First-principles data

When Gd3BiO3 (C2/m, #12) is calculated with r2SCAN meta-GGA, the shear modulus G is 43.8 GPa, the modulus of elasticity in tension is 114 GPa, the Poisson ratio (ν) is 0.30, the ρ_calc is 8.81 g cm⁻³, the bulk modulus B is 96.1 GPa and the universal anisotropy factor AU is 0.16.

We ran r2SCAN meta-GGA on La4GaSn3 (Pmm2) and found that its shear modulus G is 32.1 GPa, its modulus of elasticity in tension is 81.2 GPa, its Poisson ratio (ν) is 0.27, its ρ_calc is 6.50 g cm⁻³, its bulk modulus B is 58.0 GPa and its universal anisotropy factor AU is 0.96.